Computed values

| formula | space group | system | method | remark | result |
|---|---|---|---|---|---|
| KBOC | R3m | - | r2SCAN | - | rms displacement at 298 K (K, c) 0.136 Å; rms displacement at 298 K (K, perpendicular to c) 0.130 Å; rms displacement at 298 K (B, c) 0.093 Å; rms displacement at 298 K (B, perpendicular to c) 0.076 Å; rms displacement at 298 K (O, c) 0.117 Å; rms displacement at 298 K (O, perpendicular to c) 0.087 Å |
| Y$_{3}$Ag$_{2}$Al$_{7}$ intermetallic | R-3m | - | r2SCAN | - | plasma energy 3.6 eV; root mean square Fermi speed 0.53 ×10⁶ m/s; coupling weighted logarithmic mean phonon energy 20 meV; coupling weighted root mean square phonon energy 24 meV; lambda times mean square phonon energy 140 meV²; phonon energy below which half of lambda lies 20 meV |
| wurtzite CdO | P63mc | electrons | r²SCAN with spin–orbit coupling | The undoped crystal's own electrons and holes change the coefficient by 10 μV/K or more up to 10¹⁸ per cm³ at 600 K and up to 10¹⁹ at 900 K, and the second set's often at heavier doping and lower temperature too. Those values hang on the gap, and on giving electrons and holes the same relaxation time. r2SCAN usually makes a gap too narrow. HSE06 gives these bands a gap of 1.10 eV | Seebeck coefficient at 300 K (doping 1e+18 per cm³) -159 μV/K; Seebeck coefficient at 300 K (doping 1e+19 per cm³) -61 μV/K |
| SrFeRuO$_{6}$ (strontium iron ruthenium oxide) | P312 | - | r²SCAN+U and HSE06 | - | highest polar longitudinal frequency 689 cm-1 |
| BiAsO4 | P21/c | holes | HSE06 with spin–orbit coupling | - | Seebeck coefficient at 600 K (doping 1e+18 per cm³) 780 μV/K; Seebeck coefficient at 600 K (doping 1e+19 per cm³) 582 μV/K; Seebeck coefficient at 600 K (doping 1e+20 per cm³) 383 μV/K; Seebeck coefficient at 600 K (doping 1e+21 per cm³) 185 μV/K |
| ScAsO3 | R3m | at 300 K | r2SCAN | - | lattice thermal conductivity within one 100 nm grain (a) 7.2 W/(m K); lattice thermal conductivity within one 100 nm grain (b) 7.2 W/(m K); lattice thermal conductivity within one 100 nm grain (c) 4.2 W/(m K) |
| In$_{4}$SeS$_{3}$ | Pmn2$_{1}$ | free carriers (electrons) | r²SCAN with spin–orbit coupling | The undoped crystal's own electrons and holes change the coefficient by 10 μV/K or more up to 10¹⁸ per cm³ at 900 K, and the second set's often at heavier doping and lower temperature too. Those values hang on the gap, and on giving electrons and holes the same relaxation time. r2SCAN usually makes a gap too narrow. HSE06 gives these bands a gap of 1.48 eV | highest power factor over relaxation time (with a coefficient of at least 100 microvolt per K, 900 K) 18 ×10¹⁰ W/(m K² s) |
| BaZnOTe | P63mc | - | r²SCAN+rVV10 | - | mean phonon frequency (Ba) 98 cm-1; mean phonon frequency (Zn) 148 cm-1; mean phonon frequency (O) 348 cm-1; mean phonon frequency (Te) 104 cm-1 |